[HSE06 momentum matrix elements and transition energies] Al₈Ga₂₈N₃₆ with the Be–P pair defect: radiative capture coefficient for electrons = 0.809 10⁻¹³ cm³/s